First-principles data

Q: What does PBEsol ΔSCF on HSE06 geometries give for a Zr atom (bonded to 6 O at 1.99 to 2.61 Å; 2.2 Å from the defect's centre; 0.6 Å into the amorphous ZrO2 from the interface) at an O vacancy (charge +2; 0.3 Å into the amorphous Al2O3 from the interface) in a stack of amorphous ZrO2 on an amorphous Al2O3 substrate (remark: atoms' shifts narrowly missed their lab check; one small model of the interface; includes a wider rearrangement of the stack; atoms move off their sites; the defect has rebonded away from its first site)?
A: The final-state (screening) part of the Zr 3d shift (relative to the mean line inside the amorphous ZrO2 without the defect) is 0.15 eV.